DFT results

cubic TaMnCoAl [No. 216], at 3 GPa / r²SCAN / calculated band-gap energy: 0.44 eV
LaNiSi2 [R-3m] / GGA-PBEsol / volume per atom: 17.8 A^3/atom
β-B2O3 [Cmc21] / GGA-PBEsol (remark: without LO-TO splitting) / top zone-centre optical mode: 1243 cm-1
SrGaB2S2O4 [P-1] / HSE / formation enthalpy: -1.83 eV atom⁻¹